DFT results

r2SCAN+D3(BJ)+SOC gives ordered BaS0.2Se0.8 in Immm (remark: doubtful) a me* of 0.43 m0.
r2SCAN+D3(BJ) gives TiSeHI in R3m a me* of 1.08 m0.
DFT-HSE06 predicts that KLiZnTe2 in I-4m2 has a me* of 0.19 m0.
DFT-r2SCAN gives InBN2 in P-4m2 a me* of 0.18 m0.
SOGGA gives BaZrN2 in I-42d a me* of 0.40 m0.
BEEF-vdW predicts that ordered In0.25Ga0.25Al0.5Sb0.75As0.25 in Cm (remark: doubtful: the gap is so narrow that the bands may be inverted) has a me* of 0.03 m0.
rMS-RPBEl predicts that MgTlBiCl6 in P312 has a me* of 1.12 m0.
MGGAC predicts that ordered Ga0.5Al0.5As0.5Sb0.5 in R3m has a me* of 0.10 m0.
optB88-vdW predicts that BeZnSi2As4 in I-4 (remark: doubtful) has a me* of 0.33 m0.
TASK predicts that ordered Mg0.2Zn0.8S0.8Se0.2 in R3m has a me* of 0.25 m0.
DFT-HSE06 predicts that CaCu2SiO4 in I-42m (remark: doubtful: it relaxed to a cell whose proportions differ from the given one's by over 8%) has a me* of 0.40 m0.
DFT (LDA) predicts that BaAu2O2 in I41/amd has a me* of 0.30 m0.
DFT-PBEsol predicts that CaAlSbO in P63mc (remark: doubtful: two programs disagree under PBEsol) has a me* of 0.36 m0.
DFT-r2SCAN predicts that BaTi2O5 in Pmmn (remark: doubtful) has a me* of 1.54 m0.
r2SCAN+D4 gives Ba2Cu2O3 in C2/m a me* of 0.93 m0.
N12 gives RbHgInF6 in P312 a me* of 0.81 m0.
DFT-r2SCAN predicts that RaSrSTe in R3m has a me* of 0.42 m0.
DFT-r2SCAN predicts that MgCd2WN4 in I-42m has a me* of 0.55 m0.
DFT-r2SCAN gives Hf3SnS8 in P2 a me* of 0.61 m0.
GLLB-SC gives Ba2MgS2Br2 in I4/mmm a me* of 0.77 m0.
DFT-HSE06 predicts that TiSiO4 in Pnc2 has a me* of 1.92 m0.
DFT (LDA) predicts that K4AuBr2Cl in P2/m has a me* of 0.65 m0.
HLE16 gives YTlSe3 in R3m a me* of 0.25 m0.
DFT-PBEsol gives KNaC2N2 in C2/c a me* of 0.97 m0.